PtMoTiTa in I4/mmm by r2SCAN+SOC -> near-Fermi-level density of states (DOS, window half-width ≈ 0.4 eV) 0.665 states/eV per atom
Zn₂CuTa in P4mm by r2SCAN meta-GGA -> near-Fermi-level density of states (DOS, window half-width ≈ 0.4 eV) 0.383 states/eV per atom
CsF2 in I4/mmm, K substituting for Cs, 20% K by optB88-vdW -> near-Fermi-level density of states (DOS, window half-width ≈ 0.4 eV) 0.653 states/eV per atom
Ni₄Pd₃ in R3m, Mn(Ni) center (site 4 of 4), 25% Mn doping by r2SCAN meta-GGA -> near-Fermi-level density of states (DOS, window half-width ≈ 0.4 eV) 0.739 states/eV per atom, DOS spin polarization near E_F -55.15 %, net spin magnetization integrated over the cell 7.263 Bohr magnetons, highest spin moment of any atom 3.807 Bohr magnetons